Calculated properties

Formula; Symmetry; Case; Functional; Remark; Result
gaseous SnH2F; -; name: fluorodihydridotin; binary-encounter-Bethe (BEB) theory on G0W0 levels//ωB97X-D3(BJ); not checked against measurements; "k_iz (Maxwellian, T_e = 2 eV) 1.8e-16 m³/s; k_iz (Maxwellian, T_e = 3 eV) 1.4e-15 m³/s; k_iz (Maxwellian, T_e = 5 eV) 8.4e-15 m³/s; k_iz (Maxwellian, T_e = 10 eV) 4.2e-14 m³/s"
hydrolytic cleavage of the Si-O linkage of Si(CH₂CH₂CF₃)(OH)₂-OSiH₃ by water, assisted by H₃PO₄(aq) (cluster model, low-k film or silane monolayer); -; extra explicit waters: 3, etchant: 1 M, mechanism: associative; r²SCAN-D4/SMD//B3LYP-D4; "this method missed its lab check; in ωB97M-V/SMD it lies below a neighboring minimum, so is no barrier from that side"; "first transition-state free energy referenced to the reactants at infinite separation (silicon–oxygen bond formation, 25 °C) 75.7 kJ/mol; free energy of the hydrogen-transfer transition state TS2 with respect to the isolated reactants at 25 °C 76.5 kJ/mol"
splitting of CH₂NH₂* into co-products CH₂* and NH₂* on the (111) face of platinum; -; -; RPBE//rev-vdW-DF2; not checked against measurements; reaction energy for separately adsorbed reactants and products 0.66 eV
reaction Cu(dmap)2* → Cu(CH3N(CH3)CH2C(CH3)O)(dmap)* + H* on Al-terminated θ-CuAl2(001) precovered with 21.9 Cu per nm²; -; 1.83 nm² cell, dmap: 1-dimethylamino-2-propoxide; r²SCAN+rVV10//rev-vdW-DF2; "the same calculation in rev-vdW-DF2 missed its lab check on clean surfaces' barriers; the layer has a lower arrangement that the search missed; the barrier may be far too high, as the path may not begin at the reactant's lowest pose; the surface itself rearranges; the layer rearranges into a lower form than its reference; the layer is metastable; the clean surface was searched harder than the layer"; difference in gas-referenced transition-state energy between the covered and clean surfaces (covered − clean) -0.20 eV
non-crystalline In-Zn oxide of metal composition In:Zn = 2:1; -; "In atom (with a share of the trapped electrons; neighbours O at 2.09, 2.14, 2.17 and 2.31 Å; nearest metal In at 2.83 Å; 2.7 Å from the defect) at interstitial H (charge -1; as a hydroxyl; nearest metals Zn at 2.4 Å, In at 2.6 Å, In at 2.7 Å, Zn at 2.8 Å and In at 2.9 Å)"; LAK on r²SCAN geometries; "such values missed their lab check, which had only other elements; a learned potential made the glass; it may ionize in a larger cell; metals trap two of the electrons, and in HSE06 such forms are almost never as stable as charge +1; includes a lasting rearrangement of the glass"; "¹¹⁵In NQCC (C_Q) -128 MHz; quadrupolar asymmetry 0.79"
Sb on Si's site with added H near the interface of nitrided SiO2 on the polar faces of 4H-SiC; -; 3.1 Å into 4H-SiC from interface 1, Si face (0001) of 4H-SiC against nitrided SiO₂; DFT-r2SCAN; "one site in one model; shallow levels aren't counted; its depth differs with its charge"; "q(E_F = E_VBM), 4H-SiC 2 e; stable charge q for a Fermi energy at the 4H-SiC conduction-band edge 0.00 e"
rutile (TiO₂); -; molybdenum-on-titanium substitution (MoTi), total spin moment of 0 μB in the +2 charge state and 1 μB in the +1 charge state; DD-r²SCAN; "depends on the cell's size; the host also self-traps holes; such values missed their lab check"; emission FWHM at 0 K for hole capture in charge state +1 0.49 eV
IrSi; Pnma; palladium diffusion via vacancies, Ir-substitutional, in a pair with V_Ir, axes chosen so that c > a > b; RPBE on r²SCAN geometries; "the same calculation in r2SCAN missed its lab check; an upper bound"; Q at fixed vacancy concentration 2.75 eV
ordered Hf₀.₅Zr₀.₅O₂; Pc; gallium-vacancy pair (GaHf–VO), at an O site coordinated by 2 Hf and 1 Zr (mean distance 2.11 Å), magnetic moment 0 μB in charge state +1 and 1 μB in charge state 0, metastable configuration in charge state +1; HISS; "one charge is never the lowest (negative U); the host also self-traps holes; such values missed their lab check"; emission FWHM at 0 K for hole capture in charge state 0 0.58 eV
Ti2N; P42/mnm; S migration by the interstitial mechanism, at rest S takes a site of N and pushes that atom out, in the slowest direction, within the (001) plane; PBEsol + harmonic transition-state theory on rescaled r²SCAN geometries and vibrations; "not checked against measurements; the lowest interstitial has a host atom off its site, which may take a high barrier to reach; in the undisturbed crystal it would dissolve less, bind to vacancies more strongly and perhaps move faster; one saddle of the network is mostly a move of host atoms, with an assumed prefactor; reaching this path from the most stable site may cost more"; "common logarithm of the diffusion constant in m² s⁻¹ at 100 °C -45.8; common logarithm of the diffusion constant in m² s⁻¹ at 400 °C -28.4; common logarithm of the diffusion constant in m² s⁻¹ at 800 °C -20.4; apparent activation energy of the diffusion coefficient at 400 °C 2.88 eV; log10 of the diffusion pre-exponential factor D_0 (m²/s) at 400 °C -6.9"
conversion of surface-bound Ir(N,N′-dimethylacetamidinato)(CO)₂ into Ir(CH₃NC(CH₃)NCH₂)(CO)₂* and an adsorbed H atom on a (111) iridium surface with a coadsorbed CO layer of 5.6 per nm²; -; 1.61 nm² cell, Me-amd: N,N'-dimethylacetamidinate; optB88-vdW//rev-vdW-DF2; "the same calculation in rev-vdW-DF2 missed its lab check on clean surfaces' barriers; any barrier to entering the layer is left out"; E_TS relative to the gas-phase reactant -1.59 eV
a shorted capacitor of wurtzite Al0.67Sc0.33N (0001) between Mo(110) electrodes; -; 8 cation planes thick, ordered alloy with zigzag chains of the rarer cation, bcc Mo strained to fit the film, abrupt single-domain model, with Al in place of all the outermost cations at its top interface; LDA on r²SCAN+rVV10 geometries; not checked against measurements; "average electron barrier of the two contacts, poled up minus poled down -0.07 eV; energy per unit area for upward polarization relative to downward 0.03 J/m²"